First-principles data

Q: What does rev-vdW-DF2 give for Rh(PF3)2* dissociation into Rh(PF3)* and PF3* on Rh(111) (remark: this method missed its lab check; an earlier saddle may be higher)?
A: The forward barrier E_a,fwd, referenced to the adsorbed reactant is 0.05 eV.